Rb2FeGe2O6 (C2221) by PBE+U → atomic volume 17.4 Å³/atom
cubic double perovskite Pb$_{2}$LuNbO$_{6}$ by MACE-MPA-0 (machine-learned potential) → atomic volume 14.6 Å³/atom